Computed values

According to HSE12, Pb4SeS3 (Cmmm, #65) has a calculated Eg of 1.0 eV.
According to rev-vdW-DF2, IrPO2F6 (Cmmm, #65) has a net spin moment of 0.2 Bohr magnetons per atom.
At the r²SCAN+rVV10 level, PtRe2Se2Te4 (P-6m2, #187) shows a net spin moment of 0.2 Bohr magnetons per atom.
According to DFT (PBEsol), MgVSe2 (C2/m, #12) has a GH of 42.36 GPa, a Young's modulus E in the Hill approximation of 107.3 GPa, a maximum zone-centre phonon frequency ω_max of the modelled cell of 259.2 1/cm, a Poisson's ratio νH in the Hill approximation of 0.267, a longitudinal sound velocity vl (polycrystalline) of 5.084 km s⁻¹ and a speed of sound (shear waves, polycrystal) of 2.865 km s⁻¹.